We ran HSE06 on Cs3KLi2Ga2F12 [P-4m2] and found that its theoretical direct gap E$_{g}$^dir is 8.47 eV. We ran r2SCAN on hexagonal Fe$_{3}$Ti$_{3}$BP$_{2}$ [P$\bar{6}$2m, hexagonal] and found that its ρ$_{calc}$ is 6.01 g cm⁻³, its signed distance to the hull of all other phases (positive above) is 0 meV per atom, its cohesive energy is 5.44 eV atom⁻¹ and its density of states at the Fermi level is 0.45 per eV per atom. We ran r2SCAN on monoclinic Hg$_{4}$Mg$_{6}$Sr$_{5}$P$_{10}$ [C2/m, monoclinic] and found that its m$_{h}$* along the heaviest direction is 1.08 m_0, its vertical energy spacing from the valence band edge to the next band below is 0.07 eV, its minimum energy separation to the next conduction band for states near the CBM is 0.03 eV, its minimum splitting between the top two valence bands near the VBM is 0.02 eV, its splitting between the spin-up and spin-down conduction band minima is 0.00 eV and its energy separation between the VBM and the opposite-spin valence band edge is 0.00 eV. When monoclinic NbBiO$_{4}$ [P2/c, monoclinic] is calculated with PBE, the static dielectric constant is 70.3. Experiment gives NbBiO4 (Pnna) a static permittivity of 42.7 (ceramic, microwave, with 0.8 wt% V2O5 sintering aid, sintered 960 C).